Calculated properties

Formula	Space group	Case	Method	Remark	Result
CrB-type titanium monoboride	-	-	a learned potential, on slabs that it relaxed and DFT didn't	-	area-weighted surface energy of the Wulff shape (MLIP-relaxed slabs, no DFT relaxation) 3.04 J m-2; percentage area of the dominant form in the equilibrium habit, from slabs optimised with a machine-learned interatomic potential and not DFT 45.5 %; flatness of the equilibrium crystal shape from slabs relaxed with a machine-learning potential rather than DFT 1.22; elongation of the Wulff construction from slabs optimized with a machine learning interatomic potential but not with DFT 1.01; sphericity of the equilibrium crystal shape from slabs relaxed with a machine-learning potential rather than DFT 0.92
magnesium beryllium telluride (MgBeTe2)	I-42d	neutral tellurium monovacancy, Te-rich conditions	r2SCAN+rVV10	-	defect formation enthalpy ΔHf 4.01 eV
Ag2In2TeSe3	C2	-	HSE06+D3	-	theoretical band gap 1.01 eV
thulium molybdenum oxide (Tm2MoO6)	C2/c	-	r²SCAN	-	ρ 8.03 g/cm^3; formation energy ΔEcp relative to the most competing phases -34 meV per atom
PbBiVO5	C2/m	(110) surface	r²SCAN	-	surface energy per unit area 0.34 J m-2
HfTiO4 (hafnium titanate)	P2_12_12	(111) surface	r²SCAN	about 0.6 eV more on a face of like energy	semilocal EA 4.56 eV; ionization energy (IE) calculated with a semilocal XC functional 7.69 eV
Ba3La4O9	R3	-	a learned potential, on slabs that it relaxed and DFT didn't	-	area-weighted surface energy of the Wulff shape (MLIP-relaxed slabs, no DFT relaxation) 0.97 J m-2; percentage area of the dominant form in the equilibrium habit, from slabs optimised with a machine-learned interatomic potential and not DFT 28 %; flatness of the equilibrium crystal shape from slabs relaxed with a machine-learning potential rather than DFT 1; elongation of the Wulff construction from slabs optimized with a machine learning interatomic potential but not with DFT 1.02; sphericity of the equilibrium crystal shape from slabs relaxed with a machine-learning potential rather than DFT 0.954
Ag2CdGeS4(010) surface	Pmn2_1	-	HSE06, as a correction to r2SCAN+rVV10	-	ionization energy of the lowest-energy surface (HSE06) 6.09 eV; HSE06 electron affinity 4.22 eV